Q: What does r²SCAN on r²SCAN+rVV10 geometries give for a surface N atom (bonded to 3 Si, and to Hf of the adsorbate; level with the adsorbate-free surface's top heavy atom) beside reacted HfCp(NMe2)3 (split into C11H22HfN3 (on N and Si) and H (on N)) on bare (0001)-oriented β-Si3N4 surface (coverage 0.67 × 10¹⁴ cm⁻²) (remark: the surface is metastable, as it has a lower form; other products may be lower)?
A: The Bader atomic charge q(N) in the electronic ground state is -2.25 e and the final-state Bader charge of N, including the core-hole charge is -1.72 e.

Task: estimate the r²SCAN on r²SCAN+rVV10 geometries result for an N atom (in N2, which has no bond to the surface; bonded to N; one of 2 alike) of reacted N2O (split into N2 (with no bond to the surface) and O (on Ga)) on bare GaAs(110) (coverage 0.74 per nm²) (remark: other products may be lower; less sure, as electrons probably drifted into a level that the hole pulls down; a charge-transfer final state, so the main line may lie higher).
Answer: final-state Bader charge of N, including the core-hole charge -0.67 e and extra electrons in the adsorbate's Bader volumes with the core hole relative to the ground state (overestimate of charge transfer) 0.73

Q: What does r²SCAN on r²SCAN+rVV10 geometries give for an N atom (in a molecule with no bond to the surface; bonded to 2 H and N; accepting an H bond from O) of intact adsorbed MeNHNH2 on hydroxylated α-cristobalite SiO2(101) (single silanols, 4.9 OH/nm²) (coverage 0.61 × 10¹⁴ cm⁻²)?
A: The Bader atomic charge q(N) in the electronic ground state is -0.80 e, the final-state Bader charge of N, including the core-hole charge is -0.90 e and the extra electrons in the adsorbate's Bader volumes with the core hole relative to the ground state (overestimate of charge transfer) is 0.13.

Q: What does r²SCAN on r²SCAN+rVV10 geometries give for an N atom (bonded to H and 2 Si, and to In of the surface) of intact adsorbed SiMe3(NHSiMe3) on clean InP(110) (coverage 0.68 × 10¹⁴ cm⁻²)?
A: The Bader atomic charge q(N) in the electronic ground state is -1.92 e, the final-state Bader charge of N, including the core-hole charge is -1.57 e and the extra electrons in the adsorbate's Bader volumes with the core hole relative to the ground state (overestimate of charge transfer) is 0.23.

Q: What does r2SCAN give for a Be_Ga-Li_i pair in gallium mononitride (charge state 0)?
A: The q_Bader(N) for one atom 1.6 Å from the defect center is -1.75 e, the average partial charge from Bader analysis of 2 nitrogen atoms 1.8 Å away from the defect center is -1.75 e, the average partial charge from Bader analysis of 4 gallium atoms 2.7 Å away from the defect center is 1.57 e, the q_Bader(N) for one atom 2.7 Å from the defect center is -1.78 e, the average partial charge from Bader analysis of 2 nitrogen atoms 2.9 Å away from the defect center is -1.66 e and the q_Bader(N) for one atom 3.1 Å from the defect center is -1.62 e.

Q: What does r²SCAN on r²SCAN+rVV10 geometries give for an N atom (bonded to N and C, and to Hf of the surface) of intact adsorbed benzotriazole on bare monoclinic-phase HfO2 (-111) substrate (coverage 0.76 × 10¹⁴ cm⁻²) (remark: at best metastable, as a reacted form is lower; less sure, as electrons probably drifted into a level that the hole pulls down)?
A: The final-state Bader charge of N, including the core-hole charge is -0.80 e and the extra electrons in the adsorbate's Bader volumes with the core hole relative to the ground state (overestimate of charge transfer) is 0.24.

Task: estimate the r²SCAN on r²SCAN+rVV10 geometries result for an N atom (in C4H13HfN2O; bonded to 2 C and Hf, and to Zr of the surface) of the adsorbed product of the step O-Hf(NMe2)3* + H2O → O-Hf(NMe2)2(OH)* + HNMe2 (earlier: Hf(NMe2)4 binds at O-H and loses NMe2 as HNMe2) on hydroxylated monoclinic ZrO2(-111), with 4.5 bridging OH per nm² (coverage 0.75 per nm²) (remark: the product may have lower forms).
Answer: Bader atomic charge q(N) in the electronic ground state -1.31 e, final-state Bader charge of N, including the core-hole charge -1.22 e and extra electrons in the adsorbate's Bader volumes with the core hole relative to the ground state (overestimate of charge transfer) 0.22

Q: What does r2SCAN give for a C_B-Mg_B pair in cubic boron nitride (space group F-43m, cubic) (charge state -2)?
A: The q_Bader(N) for one atom 3.0 Å from the defect center is -2.22 e, the q_Bader(B) for one atom 3.0 Å from the defect center is 2.20 e, the q_Bader(N) for one atom 3.5 Å from the defect center is -2.23 e and the q_Bader(N) for one atom 4.7 Å from the defect center is -2.16 e.

Q: What does r2SCAN give for Be on Al's site next to a vacancy of N in wurtzite AlN (space group P63mc) (charge +2)?
A: The q_Bader(N) for one atom 2.1 Å from the defect center is -2.41 e, the average partial charge from Bader analysis of 2 nitrogen atoms 2.2 Å away from the defect center is -2.41 e, the Al Bader charge averaged over 2 atoms of the type with the lower signed value among 2 types 2.9 Å from the defect center is 2.33 e, the Al QTAIM charge (single atom, 2.9 Å from the defect centre, higher-valued of 2 site types there) is 2.40 e, the average partial charge from Bader analysis of 2 aluminum atoms 3.1 Å away from the defect center is 2.40 e and the q_Bader(Al) for one atom 3.2 Å from the defect center is 2.37 e.

Task: estimate the r2SCAN result for an N atom (bonded to 5 Ti at 1.97 to 2.37 Å; 3.1 Å from the defect's centre; in the electrode's outer plane) at O on N's site (in the electrode's outer plane) in a stack of monoclinic ZrO2(010) between TiN(001) electrodes with 5.5 more O per nm² (remark: one small model of the interface).
Answer: net atomic charge of N from Bader analysis of the ground state -1.59 e

Task: estimate the r²SCAN on r²SCAN+rVV10 geometries result for an N atom (bonded to 2 C and Ta; one of 3 alike) of intact adsorbed Ta(NMe2)5 on clean, distorted cubic TaN(100) surface (coverage 0.65 × 10¹⁴ cm⁻²) (remark: the thin slab distorts; the surface is metastable, as it has a lower form; partly dissociated, with a bond stretched by over 18%; the hole is probably overscreened in this small cell; a charge-transfer final state, so the main line may lie higher).
Answer: final-state Bader charge of N, including the core-hole charge -1.18 e and extra electrons in the adsorbate's Bader volumes with the core hole relative to the ground state (overestimate of charge transfer) 0.75

Task: estimate the r²SCAN on r²SCAN+rVV10 geometries result for an N atom (bonded to O and N) of intact adsorbed N2O on bare Al(111) (coverage 0.91 per nm²) (remark: at best metastable, as a reacted form is lower).
Answer: Bader atomic charge q(N) in the electronic ground state 0.22 e, final-state Bader charge of N, including the core-hole charge -0.24 e and extra electrons in the adsorbate's Bader volumes with the core hole relative to the ground state (overestimate of charge transfer) 1.17

Task: estimate the r²SCAN on r²SCAN+rVV10 geometries result for an N atom (in C4H12NSi; bonded to 2 C and Si) of the adsorbed product of the step N-H* + SiH2(NEt2)2 → N-SiH2(NEt2)* + HNEt2 on TiN(111), with a full layer of NH in the places of the next N (coverage 1.08 per nm²) (remark: an idealized termination; the product may have lower forms).
Answer: Bader atomic charge q(N) in the electronic ground state -1.53 e